Computed values

Nb2AlW12 (I4/m) was studied in DFT-HSE06, where its energy of formation equals 0.00 eV per atom.
Within DFT-HSE06, triclinic Ag3Cu3O2 (No. 1) is found to have an energy of formation of -0.07 eV per atom.